DFT results

| crystal | space group | case | method | remark | formation enthalpy [eV] |
|---|---|---|---|---|---|
| Ag<sub>6</sub>InSn | P-6m2 | neutral Sn-on-Ag antisite defect (site 1 of 2), relative to the pure elements, supercell of 24 atoms | PBEsol | doubtful | 0.57 |